Calculated properties

Calculations on the transition state of the gas-phase protolysis SiI(CH3)2(N(CH3)2) + HI → SiI2(CH3)(N(CH3)2) + CH4 (singlet path) with ωB97X-D3(BJ) yield a length of the developing hydrogen–carbon bond of 1.20 angstrom and a Mayer bond order of the developing hydrogen–carbon bond of 0.59. With ωB97X-D3(BJ), we obtain for the reactant complex of the gas-phase protolysis TaH3Cp2 + CH3C(O)OH → TaH3(CH3C(O)O)Cp + CpH (spin-zero state) a hydrogen–carbon distance for the bond that the reaction forms of 2.89 angstrom and a MBO of the H–C bond that forms in the reaction of 0.00. With ωB97X-D3(BJ), we obtain for the saddle point of the gas-phase Al(CH₃)₂Cl + CH₃CH(CH₃)OH → Al(CH₃CH(CH₃)O)(CH₃)Cl + CH₄ protolysis step (on the singlet potential energy surface) a length of the developing hydrogen–carbon bond of 1.46 angstrom and a Mayer bond order of the developing hydrogen–carbon bond of 0.40. Calculations on the product complex of the gas-phase protolysis TaCp(CO)4 + HCl → TaCl(CO)4 + CpH (singlet) with ωB97X-D3(BJ) yield a hydrogen–carbon distance for the bond that the reaction forms of 1.10 angstrom and a MBO of the H–C bond that forms in the reaction of 0.96. Calculations on the transition state of the gas-phase protolysis Rh(MeCp)(chd) + CH3SH → Rh(CH3S)(chd) + MeCpH (singlet path; MeCpH: 1-methylcyclopentadiene, chd: 1,3-cyclohexadiene) with ωB97X-D3(BJ) yield a length of the developing hydrogen–carbon bond of 1.36 angstrom and a Mayer bond order of the developing hydrogen–carbon bond of 0.46. With ωB97X-D3(BJ), we obtain for the product complex of the gas-phase protolysis Rh(MeCp)(chd) + CH3CH2OH → Rh(CH3CH2O)(chd) + MeCpH (singlet; MeCpH: 1-methylcyclopentadiene, chd: 1,3-cyclohexadiene) a hydrogen–carbon distance for the bond that the reaction forms of 1.10 angstrom and a MBO of the H–C bond that forms in the reaction of 0.92. With ωB97X-D3(BJ), we obtain for the B(CH₃)₃ + HI → BI(CH₃)₂ + CH₄ protolysis transition state in the gas phase (on the singlet potential energy surface) a length of the developing hydrogen–carbon bond of 1.45 angstrom and a Mayer bond order of the developing hydrogen–carbon bond of 0.30. With ωB97X-D3(BJ), we obtain for the transition state of the gas-phase silylation Co(EtCp)2 + SiH4 → Co(EtCp)(SiH3) + EtCpH (quartet path; EtCpH: 1-ethylcyclopentadiene) a length of the developing hydrogen–carbon bond of 1.44 angstrom and a Mayer bond order of the developing hydrogen–carbon bond of 0.42. Calculations on the gas-phase protolysis Ti(CH3)2Cp2 + HCOOH → Ti(HCOO)(CH3)2Cp + CpH with ωB97X-D3(BJ) yield a newly formed H–C bond distance in product 2 of 1.11 angstrom and a second-product Mayer bond order for the newly created H–C bond of 0.92. Calculations on the Sn(CH₃)₂Cl₂ + HCl → Sn(CH₃)Cl₃ + CH₄ protolysis transition state in the gas phase (on the singlet potential energy surface) with ωB97X-D3(BJ) yield a length of the developing hydrogen–carbon bond of 1.36 angstrom and a Mayer bond order of the developing hydrogen–carbon bond of 0.41.